Calculated properties

With r²SCAN, we obtain for NaHSO4·H2O in Cc, monoclinic a m*_DOS (electrons) of 0.55 m_e, a conduction band effective density of states Nc at 300 K of 1e+19 cm⁻³, an E_CB2 − E_CB1 of 2.48 eV, an effective mass of a hole (m*h) of 13 m_e, a density of states effective mass of holes of 13 m_e and a NV (300 K) of 1.2e+21 cm⁻³.
Calculations on K2CdI2Br2 in Ama2, orthorhombic with r²SCAN+rVV10 yield a CBM effective mass of 0.47 m_e.
Calculations on Nb2VB6 in P6/mmm, hexagonal with r²SCAN yield an average Bader volume per Nb atom of 11.3 Å³, an average Bader volume per V atom of 8.1 Å³ and an average Bader volume per B atom of 8.0 Å³.
With r²SCAN, we obtain for Pt3Cu in Cmmm, orthorhombic a Pt 5d orbital occupancy per atom of 9.0, an occupied Pt 5d band center relative to the Fermi level of -3.45 eV, a Cu 3d orbital occupancy per atom of 9.8 and an occupied Cu 3d band center relative to the Fermi level of -2.06 eV.
With r²SCAN, we obtain for V5MoRu4 in P4/mmm an ε′(633 nm) of 5.5 and an imaginary permittivity ε″ at 633 nm of 36.
Calculations on Ag2ZnSnTe3S in Cm, monoclinic with GW (G0W0@HSE06) yield a calculated Eg^dir of 0.74 eV, a quasiparticle weight at the valence band maximum of 0.75 and a quasiparticle renormalization factor Z at the CBM of 0.77.
Calculations on Cs2Fe(SO4)2·6H2O in P21/c with r²SCAN+U shifted to the HSE06 gap yield a static index of refraction (electronic only) of 1.54, a clamped-ion dielectric permittivity ε(∞) of 2.36, a 589 nm refractive index of 1.55, a static electronic birefringence of 0.013, a birefringence at a wavelength of 589 nm of 0.014 and an Abbe value of 71. In the lab, it shows a refractive index of 1.5035 (at 589 nm, middle principal value, 298 K) and a size of the birefringence of 0.0091 (monoclinic Tutton's salt, single crystal, at 589 nm).
With r²SCAN, we obtain for Sc5Co4Rh in P4/mmm a L* of 74, an a* value of -1, a colour coordinate b* of -1 and a C* value in CIELAB color space of 1.
Calculations on ZrPdAu in I4mm with r²SCAN yield an absorption cross section per unit volume of a small sphere in water from 400 to 700 nm of 10 μm²/μm³ and an absorption cross section per unit volume of a small sphere in water from 700 to 1350 nm of 5.7 μm²/μm³.
Calculations on Tl2PaTaO6 in Fm-3m, cubic with r²SCAN yield a Tl 6s orbital occupancy per atom of 1.8, a centre of gravity of the occupied Tl 6s states with respect to the top of the valence band of -3.10 eV, a Tl 6p orbital occupancy per atom of 0.5, a centre of gravity of the occupied Tl 6p states with respect to the top of the valence band of -3.60 eV, a Pa 6d orbital occupancy per atom of 1.7 and a centre of gravity of the occupied Pa 6d states with respect to the top of the valence band of -4.51 eV.
Calculations on Zr3Te in I-4, tetragonal with r²SCAN yield a density of states at the Fermi energy of 0.70 per eV per atom.
Calculations on KNaIn2Br4 in P2/m, monoclinic with r²SCAN with spin–orbit coupling yield a r²SCAN bandgap including SOC of 2.51 eV.
Calculations on Na6P4O10·4H2O in P-1 with r²SCAN yield an E_above_hull of 72 meV atom⁻¹, a cohesive energy of the solid of 4.22 eV per atom and a density ρ of 2.29 g/cm3.
With r²SCAN, we obtain for Sr2NiZn7 in P-4m2, tetragonal an ε′(633 nm) of -13 and an imaginary permittivity ε″ at 633 nm of 14.
With r²SCAN, we obtain for PaNpO6 in I4/mmm, tetragonal a Pa 6d orbital occupancy per atom of 1.5, a centre of gravity of the occupied Pa 6d states with respect to the top of the valence band of -3.05 eV, a Pa 5f orbital occupancy per atom of 1.5, a centre of gravity of the occupied Pa 5f states with respect to the top of the valence band of -1.78 eV, a Np 6d orbital occupancy per atom of 1.6 and a centre of gravity of the occupied Np 6d states with respect to the top of the valence band of -3.52 eV.
With r²SCAN, we obtain for Ca2PdZn4Ga3 in P-4m2 a bare Drude plasma energy of 5.28 eV, a lowest unscreened intraband plasma energy over electric-field directions of 4.07 eV, a position of the lowest plasmon resonance of 12.78 eV, a localised surface plasmon Q factor (−ε1/ε2) for 633 nm light of 0.51, a solar absorptance of an opaque sample of 32 % and a visible light transmittance of a 10 nm film of 27 %.
With r²SCAN, we obtain for Sc3PtGa2Al3 in P-62m an EFG Vzz (Sc) of -1.46 ×10²¹ V/m², an asymmetry parameter of the electric field gradient at Sc of 0.74, a Sc NQCC (absolute value) of 7.75 MHz, a highest-frequency Sc NQR line of 1.56 MHz, an EFG Vzz (Ga) of -4.58 ×10²¹ V/m² and an asymmetry parameter of the electric field gradient at Ga of 0.00.
Calculations on Sr6Te3Se2S in C2/m, monoclinic with HSE yield a calculated VBM–CBM gap of 2.48 eV.
With r²SCAN+rVV10, we obtain for Li3NpCl8 in R-3m an average Bader volume per Li atom of 3.7 Å³, an average Bader volume per Np atom of 16.8 Å³ and an average Bader volume per Cl atom of 31.3 Å³.
With r²SCAN, we obtain for Y2Fe2Al2C in C2/m, monoclinic a worst-axis ρ0λ of 104 ×10⁻¹⁶ Ω m².
With r²SCAN+rVV10, we obtain for Rb4Ce3PuTe8 in R-3m, rhombohedral a magnetic moment of 0.25 μB per atom.
With r²SCAN, we obtain for Zr2CuAl8 in P4/mmm, tetragonal a stiffness matrix element C11 of 186 GPa, a stiffness matrix element C12 of 43.8 GPa, a stiffness matrix element C13 of 85.8 GPa, a stiffness matrix element C33 of 158 GPa, a stiffness matrix element C44 of 66.6 GPa and a stiffness matrix element C66 of 75.7 GPa.
With r²SCAN, we obtain for NbAl12 in Im-3, cubic an EFG Vzz (Nb) of 0.00 ×10²¹ V/m², an EFG Vzz (Al) of -2.15 ×10²¹ V/m², an asymmetry parameter of the electric field gradient at Al of 0.42, an Al NQCC (absolute value) of 7.61 MHz and a highest-frequency Al NQR line of 2.21 MHz.
With r²SCAN+U, we obtain for BaPuO2 in R-3m, rhombohedral an EFG Vzz (Ba) of -11.8 ×10²¹ V/m², an asymmetry parameter of the electric field gradient at Ba of 0.03, a Ba NQCC (absolute value) of 67.5 MHz, a highest-frequency Ba NQR line of 33.8 MHz, an EFG Vzz (O) of 0.27 ×10²¹ V/m² and an asymmetry parameter of the electric field gradient at O of 0.87.